{"compound": "orthorhombic TiCuB", "space_group": "#63", "method": "DFT (PBEsol)", "formation energy from the elements [eV per atom]": -0.65}
{"compound": "tetragonal iron distannide (FeSn2)", "space_group": "#140", "method": "DFT (PBEsol)", "remark": "not the ground state", "unit-cell parameter a [Å]": 6.436, "unit-cell parameter c [Å]": 5.250, "lab value": "a = 6.513, c = 5.295 Å (Fe2B type)"}
{"compound": "InB2P2As", "space_group": "P3m1", "method": "r2SCAN meta-GGA", "unit-cell parameter a [Å]": 3.549, "unit-cell parameter c [Å]": 9.096, "crystal density [g/cm^3]": 4.574, "average nearest-neighbor distance ⟨d_NN⟩ [Å]": 2.098, "smallest interatomic separation [Å]": 1.942}
{"compound": "rhombohedral Na3LaCl6", "space_group": "#148", "system": "neutral sodium self-interstitial, 30-atom cell", "method": "HSE06 hybrid DFT", "computed maximum gap around the Fermi energy [eV]": 5.785, "computed E_LUMO − E_HOMO [eV]": 0.000, "net magnetic moment of the simulation cell (spin only) [μ_B]": 1, "maximum local spin moment [μ_B]": 0.279}
{"compound": "tetragonal Rh6CuNiAl4", "space_group": "#139", "method": "r2SCAN meta-GGA", "crystal density [g/cm^3]": 9.012, "average nearest-neighbor distance ⟨d_NN⟩ [Å]": 2.547, "unit-cell parameter a [Å]": 4.198, "unit-cell parameter c [Å]": 17.72, "mean interatomic distance between copper and its 14 nearest neighbouring atoms [Å]": 2.731, "mean interatomic distance between nickel and its 14 nearest neighbouring atoms [Å]": 2.734}
{"compound": "monoclinic MgCoGa2", "space_group": "#14", "system": "(010)-oriented surface, 7.1 Å film", "method": "DFT-LDA", "remark": "doubtful: the average over energy may be far from the value at the Fermi level itself, and can even change the other way", "mean density of states in a window of roughly ±0.2 eV centred on E_F [states/eV per atom]": 0.638}
{"compound": "tetragonal VNbW2O10", "space_group": "#99", "system": "neutral missing oxygen atom (next to 1 V), 28-atom cell", "method": "CAM-B3LYP", "remark": "doubtful", "computed maximum gap around the Fermi energy [eV]": 3.744}
{"compound": "orthorhombic ScMoNi6", "space_group": "#25", "system": "manganese on the molybdenum site, 1 in 4", "method": "r2SCAN meta-GGA", "unit-cell parameter a [Å]": 4.114, "unit-cell parameter b [Å]": 5.120, "unit-cell parameter c [Å]": 4.535, "avg. dopant–NN distance (12 neighbors) [Å]": 2.563, "volumetric strain based on volume per atom [%]": -0.197}
{"compound": "orthorhombic BaAg2GeS4", "space_group": "#23", "method": "rSCAN", "computed electronic band gap [eV]": 1.04, "lab value": "BaAg2GeS4 (tetragonal, I-42m): band gap = 2.02 eV"}
{"compound": "orthorhombic Sc2InN3", "space_group": "#59", "system": "(001)-oriented surface, 9.6 Å film", "method": "DFT-LDA", "E_vac − E_F [eV]": 4.88}
{"compound": "trigonal CsRb3K2Bi2", "space_group": "#156", "system": "neutral potassium antisite on the rubidium site (next to 4 Bi, 1 Cs, 3 K and 3 Rb), 32-atom cell", "method": "GW (G₀W₀@r2SCAN)", "computed maximum gap around the Fermi energy [eV]": 0.297, "computed E_LUMO − E_HOMO [eV]": 0.297}
{"compound": "rhombohedral IrRh2Pt", "space_group": "#166", "system": "(11-20)-oriented surface, 8.1 Å film", "method": "HSE12s", "E_vac − E_F [eV]": 4.77}
{"compound": "monoclinic Pd5Ag2", "space_group": "#15", "system": "lead on the silver site, 25% Pb", "method": "r2SCAN meta-GGA", "unit-cell parameter a [Å]": 12.65, "unit-cell parameter b [Å]": 4.824, "unit-cell parameter c [Å]": 7.344, "avg. dopant–NN distance (12 neighbors) [Å]": 2.854, "volumetric strain based on volume per atom [%]": 2.440}
{"compound": "rhombohedral KLi2As", "space_group": "#166", "system": "selenium on the arsenic site, 1 in 16", "method": "r2SCAN meta-GGA", "computed maximum gap around the Fermi energy [eV]": 0.834, "computed E_LUMO − E_HOMO [eV]": 0.000}
{"compound": "monoclinic Cd4MgZn3S2Te6", "space_group": "#8", "method": "DFT (PBEsol)", "cell volume per atom [Å³/atom]": 29.2}
{"compound": "RuIn3", "space_group": "Pnma", "method": "DFT (PBEsol)", "mean density of states in a window of roughly ±0.4 eV centred on E_F [states/eV per atom]": 0.379}
{"compound": "monoclinic Mn2Fe3Ni2", "space_group": "#12", "system": "(100)-oriented surface, 4.9 Å film", "method": "HSE06 hybrid DFT", "remark": "not the ground state", "magnetization M [μB per atom]": 2.58}
{"compound": "LaNiGa", "space_group": "P63/mmc", "system": "neutral Ni vacancy, 24-atom cell, from the pure elements", "method": "r2SCAN+rVV10", "defect formation energy [eV]": 1.10}
{"compound": "hexagonal Nb4B2SnAs", "space_group": "#187", "system": "(11-20)-oriented surface, 5.0 Å film", "method": "DFT (PBEsol)", "mean density of states in a window of roughly ±0.2 eV centred on E_F [states/eV per atom]": 0.562}
{"compound": "monoclinic Cu2CdGeS3Se", "space_group": "#8", "system": "(010)-oriented surface, 3.9 Å film", "method": "DFT-LDA", "computed smallest valence-to-conduction band gap at the same k-point [eV]": 1.696}
{"compound": "monoclinic Cd5ZnS4TeSe", "space_group": "#6", "method": "r2SCAN meta-GGA", "formation energy from the elements [eV per atom]": -0.74}
{"compound": "tetragonal Rh14CuAl", "space_group": "#123", "system": "neutral missing rhodium atom (site 5 of 5), 32-atom cell, from the pure elements", "method": "r2SCAN meta-GGA", "defect formation energy [eV]": 1.79}
{"compound": "C3N", "space_group": "Cmmm", "system": "Si substituting for C (site 2 of 2), 1 in 24", "method": "HSE06+D3(BJ)", "remark": "doubtful: the cell isn't fully relaxed", "substitutional energy [eV]": 4.28}
{"compound": "CsYTe2", "space_group": "Cmcm", "method": "DFT (PBEsol)", "computed electronic band gap [eV]": 1.16}
{"compound": "rhombohedral zinc metasilicate (ZnSiO3)", "space_group": "#160", "method": "vdW-DF2", "computed maximum gap around the Fermi energy [eV]": 1.943, "computed E_LUMO − E_HOMO [eV]": 1.943}
{"compound": "hexagonal Mg14InBi", "space_group": "#187", "system": "neutral missing magnesium atom (next to 12 Mg), 48-atom cell", "method": "HSE06 hybrid DFT", "remark": "doubtful", "mean density of states in a window of roughly ±0.4 eV centred on E_F [states/eV per atom]": 0.338}
{"compound": "tetragonal Ca3ScCu4", "space_group": "#123", "method": "r2SCAN meta-GGA", "cell volume per atom [Å³/atom]": 20.8}
{"compound": "TaNbMoP3", "space_group": "Cm", "system": "neutral P vacancy (next to 2 Mo, 1 Nb and 3 Ta), 36-atom cell, from the pure elements", "method": "HSE06 hybrid DFT", "remark": "doubtful: it includes the strain energy of another functional's geometry", "defect formation energy [eV]": 4.44}
{"compound": "monoclinic Pt7Ag5", "space_group": "#12", "system": "(001)-oriented surface, 6.9 Å film", "method": "r2SCAN meta-GGA", "mean density of states in a window of roughly ±0.2 eV centred on E_F [states/eV per atom]": 0.723}
{"compound": "Cu2ZnSnSe4", "space_group": "I-42m", "system": "Ge substituting for Se, 1 in 16", "method": "r2SCAN+SOC", "remark": "doubtful: it includes the strain energy of another functional's geometry", "substitutional energy [eV]": 2.19}
{"compound": "AgCo2GaF8", "space_group": "Cmmm", "system": "Cd substituting for Ag, 1 in 4", "method": "DFT (PBEsol)", "remark": "not the ground state; doubtful: the cell isn't fully relaxed", "net magnetic moment of the simulation cell (spin only) [μ_B]": 23, "maximum local spin moment [μ_B]": 2.523}
{"compound": "monoclinic Ga3BN2As2", "space_group": "#8", "system": "neutral nitrogen antisite on the boron site, 32-atom cell", "method": "r2SCAN meta-GGA", "largest atomic shift in the host crystal [Å]": 0.200}